the Ti(NH)Cl2* + H* → Ti(NH)Cl* + HCl* step on the (100) surface of TiN with mixed N/Ti termination was studied in harmonic transition-state theory on rev-vdW-DF2 (remark: this method missed its lab check on barriers; the path may rise further; a much lower path may exist; only an estimate, as no saddle converged; a reactant or product has no intact minimum), where its lg(k_f/s⁻¹) at 200 °C, site-normalised, unit coverages equals -15.8, its lg(k_f/s⁻¹) at 300 °C, site-normalised, unit coverages equals -11.0 and its lg(k_f/s⁻¹) at 400 °C, site-normalised, unit coverages equals -7.6.

Within r2SCAN, N impurity at the Σ5 (310)[001] symmetric tilt grain boundary in face-centered cubic Ir (one solute atom per 0.94 nm²) (remark: this method missed its lab check) is found to have an E_seg,min (from a bulk Ir interstitial site, negative if bound) of -1.53 eV.